Formula  Space group  Functional  Density ρ [g/cm³]  Energy above the convex hull of competing phases [meV/atom]  Cohesive energy (E$_{coh}$) [eV atom⁻¹]
K$_2$SnO$_2$  No. 19  r2SCAN+rVV10  3.60  -11  3.80